First-principles data

When BiIn2LiSe2 (I-4m2, tetragonal) is calculated with r²SCAN, the calculated band gap is 0.00 eV.
We ran optB88-vdW on the (10-10) surface of Sc3Sb2S (P-3m1) (13.6 Å film) and found that its calculated band gap is 0.00 eV.